[r2SCAN ΔSCF] amorphous In-Ga-Zn-O (In:Ga:Zn = 1:3:2), Zn atom (neighbours O at 1.93, 1.94, 1.97 and 2.03 Å; nearest metal Ga at 2.83 Å; 3.93 Å from the defect) at interstitial H (charge +1; as a hydroxyl; nearest metals Ga at 2.4 Å, In at 2.5 Å, In at 2.5 Å, Zn at 2.7 Å and Ga at 2.9 Å) (remark: not checked against measurements; a learned potential made the glass; without the cell's charged background, about 0.2 eV higher per unit of positive charge): Zn 2p core-level binding energy shift relative to the Zn average in the defect-free film = 0.04 eV